SrAu2AgZn2 in P-3m1 by r2SCAN meta-GGA => volume 21 Å³ per atom